First-principles data

AsP₅ in No. 8, nanosheet, 2 layers by r2SCAN+rVV10 (remark: doubtful) => ionization potential 5.13 eV
YK₃Cl₆ in No. 148, neutral Ne interstitial (Neᵢ), 30-atom cell, from the pure elements by HSE06 (remark: doubtful: it includes the strain energy of another functional's geometry) => formation energy 0.24 eV
PdCuAl2 in P4/mmm, neutral Al vacancy, 32-atom cell, from the pure elements by r2SCAN+SOC (remark: doubtful: it includes the strain energy of another functional's geometry) => formation energy 1.34 eV
SnGe2N4 in I-42d, neutral Sn-on-Ge antisite, 28-atom cell, from the pure elements by vdW-DF-C09 (remark: doubtful: it includes the strain energy of another functional's geometry) => formation energy 1.04 eV
Si₈Ge₃C₃Sn₂ in No. 6 by optB88-vdW (remark: doubtful: it includes the strain energy of another functional's geometry) => formation energy 0.38 eV/atom
CuNi₄Zr in No. 216, neutral vacancy on the Ni sublattice (VNi), 24-atom cell, from the pure elements by PBEsol => formation energy 1.80 eV
CoMg₄(001) in No. 15, 7.8 Å film by PBEsol => mean distance to the nearest neighbour 2.492 Å, distance between the film's outermost nuclei 6.609 Å, shortest distance between two atoms 2.258 Å
Sn₂CdBeAs₄ in No. 82, substitutional Si on the Sn site (SiSn) (site 2 of 2), 1 in 8 by rSCAN => calculated widest gap near the Fermi level 0.576 eV, calculated gap between filled and empty levels 0.576 eV
Hf3ZrS8 in R-3m, sheet, 2 layers by r2SCAN+D3(BJ) => electron affinity 5.25 eV
Cu₂MgSe₂(10-11) in No. 166, 10.0 Å film by HSEsol => calculated band gap 1.38 eV
Pt₄Ta₃(110) in No. 139, 4.7 Å film by optPBE-vdW (remark: doubtful: it includes the strain energy of another functional's geometry) => surface energy 1.91 J/m2
TbB₆(111) in No. 221, 7.1 Å film by PBEsol => surface energy 1.75 J/m2
Pt₂Si in No. 157, substitutional Au on the Pt site (AuPt) (11-fold site), 1 in 18 by r2SCAN => density of states within about 0.4 eV of the Fermi level 0.130 states/eV per atom
Al₂La₃Mg(110) in No. 123, 10.6 Å film by r2SCAN+SOC => work function 2.84 eV
ReOF₂, nanosheet by PBEsol => work function 6.94 eV
Tl₃CO₃F in No. 176, substitutional Hg on the Tl site (HgTl), 1 in 12 by HSE06 => calculated widest gap near the Fermi level 2.048 eV, calculated gap between filled and empty levels 0.000 eV
ZnYPS in No. 166, nanosheet, 1 layer by r2SCAN+D3(BJ)-ATM => cleavage energy 0.24 J/m2
Sc3P in Pnma, neutral P vacancy, 32-atom cell, Sc-rich by LDA (remark: doubtful: it includes the strain energy of another functional's geometry) => formation energy 1.04 eV
Pd₈MgCa₃ in No. 8 by r2SCAN+D3(BJ)-ATM => density of states within about 0.4 eV of the Fermi level 0.488 states/eV per atom
Y₅Ge₃ in No. 193, substitutional Pt on the Ge site (PtGe), 1 in 12 by HSE06 => substitution energy 0.10 eV
Pd₃SrSi in No. 12 by r2SCAN => density of states within about 0.4 eV of the Fermi level 0.381 states/eV per atom
Ni₂Ti₂GeSi(010) in No. 26, 21.1 Å film by r2SCAN+rVV10 => work function 4.01 eV
Zn₄Ni₅Cr(110) in No. 123, 7.3 Å film by HSE06 => calculated band gap 0.00 eV
Ga₂In₂PAs₃ in No. 42 by r2SCAN+rVV10 => calculated widest gap near the Fermi level 0.496 eV, calculated gap between filled and empty levels 0.496 eV